Calculated properties

hexagonal Ag3Sn(0001) (#194), slab thickness = 9.5 Å | hybrid DFT (HSE06) | theoretical band gap: 0.0 eV [expt.: bulk Ag3Sn (Pmmn): band gap 0 eV (a metal, no gap)]
orthorhombic Y4BSeS2 (#65) | DFT (LDA) | theoretical band gap: 0.0 eV
tetragonal Sc3Mo4 (#139) | DFT (r2SCAN) | theoretical band gap: 0.0 eV
BaPdSe2 (Cmcm) | GW (G0W0 from r2SCAN) | theoretical band gap: 0.8 eV
Ta5W4Ru, (110)-oriented film, roughly 9 Å in thickness, outermost Ru sites occupied by Co | vdW-DF2 | theoretical band gap: 0.0 eV
tetragonal Ta3Ru4Al(110) (#123), slab thickness = 4.3 Å | hybrid DFT (HSE06) | theoretical band gap: 0.0 eV
Rb2K2CdP2 (R-3m), (11-20) surface, 8.7 Å film | hybrid DFT (HSE06) | theoretical band gap: 0.8 eV
Ta3WRu2, (101) film, about 9 Å thick ({310} on the underlying cubic axes), with Cu for the outermost Ru | HSE03 | theoretical band gap: 0.0 eV
monoclinic K2Sc2TeSeS2 (#8) | hybrid DFT (HSE06) | theoretical band gap: 1.9 eV
tetragonal HfZrNb2Sn2(100) (#107), slab thickness = 6.0 Å | hybrid DFT (HSE06) | theoretical band gap: 0.0 eV
orthorhombic NaLi2Nb3Rh3In3 (#44) | DD-PBE0 | theoretical band gap: 0.7 eV
CaZnIn4, (110)-oriented film, about 13 Å thick, orientation given in the ordered crystal's axes, with strontium in place of the outermost calcium | GAM | theoretical band gap: 0.0 eV
orthorhombic ZrF4 (#68) | HSE06+D3 | theoretical band gap: 7.9 eV
BaLa3 (P4/mmm), (110) surface, 13.1 Å film | hybrid DFT (HSE06) | theoretical band gap: 0.0 eV
TaNb6Ru7 (C2/m) | hybrid DFT (HSE06) | theoretical band gap: 0.0 eV
triclinic LiCdBO3 (#2) | DFT (r2SCAN) | theoretical band gap: 3.1 eV
hexagonal MnNi3(0001) (#194), slab thickness = 4.0 Å | DFT-PBEsol | theoretical band gap: 0.0 eV [expt.: bulk MnNi3 (ordered fcc, Pm-3m): band gap 0 eV (metallic, no gap)]
Rb4IrO4 (C2/m), (010) surface, 9.7 Å film | DFT (LDA) | theoretical band gap: 0.0 eV
tetragonal HfPdNi (#107) | DFT (r2SCAN) | theoretical band gap: 0.0 eV
orthorhombic CdHg4S2Se3 (#44) | DFT (LDA) | theoretical band gap: 0.0 eV
orthorhombic Pb2MgGeS4 (#25) | rSCAN | theoretical band gap: 0.4 eV
monoclinic Ba2EuCu6Al3 (#12) | DFT (r2SCAN) | theoretical band gap: 0.0 eV
trigonal Ni2In3(11-20) (#164), slab thickness = 8.7 Å | HISS | theoretical band gap: 0.0 eV
trigonal Sn2GeSi(10-10) (#164), H-terminated 14.6 Å slab | hybrid DFT (HSE06) | theoretical band gap: 0.0 eV
tetragonal FePt2Au (#123) | DFT (LDA) | theoretical band gap: 0.0 eV
cubic Cs2NaScH6(110) (#225), slab thickness = 6.3 Å | DFT-PBEsol | theoretical band gap: 2.9 eV
orthorhombic Sr2Zn2BiAsF2 (#74) | HISS | theoretical band gap: 1.2 eV
orthorhombic Hf2NbAl (#63) | WC | theoretical band gap: 0.0 eV
trigonal In5AlAs6(10-10) (#157), slab thickness = 12.7 Å | N12-SX | theoretical band gap: 1.6 eV
In2Te5(II), two-dimensional (2D) nanosheet, 1L | vdW-DF-cx | theoretical band gap: 1.0 eV
Hf6NO (R-3) | HISS | theoretical band gap: 0.0 eV
trigonal Mo2Zn (#164) | DFT (LDA) | theoretical band gap: 0.0 eV